Calculated properties

Br4 Co1 Cu1 Se2 in Fdd2 by r2SCAN+rVV10 -> V/N 23.9 Å3/atom
Cr2 H1 N1 in P6₃/mmc by r2SCAN meta-GGA -> formation enthalpy -0.33 eV/atom
RbNaCdTe2 in P3m1 by HSEsol -> formation enthalpy -0.89 eV/atom
B1 Cs1 O2 in Cmc2₁ by HSE06 hybrid DFT -> computed E_gap 5.47 eV